According to DLPNO-CCSD(T)/CBS//B3LYP-D4 plus ωB97M-V/SMD solvation with no outer waters, the formation of [In(SO3)(H2O)5]⁺ and H2O from [In(H2O)6]³⁺ and SO3²⁻ in aqueous solution (ligand, in any protonation state: sulfite) (remark: the same calculation in ωB97M-V/SMD missed its lab check; the method's mean absolute error on like measurements is 9.5 log units) has a base-10 logarithm of the binding constant K at 25 °C of 25.5.